Computed values

In the lab, PbGe4O9 (otjisumeite) shows a refractive index of 1.943 (single crystal, at 589 nm, greatest principal value). We ran r2SCAN shifted to the HSE06 gap on gamma-lead tetragermanate and found that its refractive index at long wavelengths is 1.88, its electronic permittivity is 3.52, its refractive index at 589 nm is 1.91, its birefringence at long wavelengths is 0.053, its birefringence at 589 nm is 0.057 and its Abbe number is 38.